{"formula": "Pd diffusion along the [1-100] symmetric tilt boundary with a (11-22) boundary plane in hcp Ru", "xc": "PBEsol", "remark": "the same calculation in r2SCAN missed its lab check", "segregation energy relative to the most stable site in bulk Ru (negative = favourable) [eV]": -0.23}